We ran transition-state theory on HSE06-D3(BJ)//r2SCAN+rVV10 (no better than guessing on published processes) on the initial uptake of trichloro(cyclopentadienyl)hafnium with no inhibitor on amorphous MoO3 slab model of molybdenum native oxide with 4.1 OH/nm² compared to an amorphous SiO2 slab with 4.1 OH/nm² (precursor partial pressure 10 Pa) (remark: r2SCAN+rVV10 missed its lab check on sticking probabilities; first steps on ideal surfaces, not a film's selectivity; one patch of a glass that a learned potential made; the limits are for a further step that takes 1 s or no time; the slab has a lower form; this approach missed its lab check on selectivity; uptake on SiO2 may be too low) and found that its lower limit of log10(uptake rate on oxidized Mo / uptake rate on SiO2) at 150 °C is -3.2, its lower limit of log10(uptake rate on oxidized Mo / uptake rate on SiO2) at 250 °C is -2.1, its lower limit of log10(uptake rate on oxidized Mo / uptake rate on SiO2) at 350 °C is -1.3, its upper limit of log10 of the uptake rate on oxidized Mo over that on SiO2 at 150 °C is 0.3, its upper limit of log10 of the uptake rate on oxidized Mo over that on SiO2 at 250 °C is 0.8 and its upper limit of log10 of the uptake rate on oxidized Mo over that on SiO2 at 350 °C is 0.9.